DFT results

In4Al2AsPSb4 (space group C2); r²SCAN; calculated minimum direct band gap: 0.424 eV
ordered In$_{0.5}$Al$_{2.5}$N$_{2}$P (space group P3m1, #156), on the lattice of GaAl5N4P2; r²SCAN; mean nearest-neighbour distance: 1.981 Å; average of the 4 shortest interatomic distances from the In site: 2.323 Å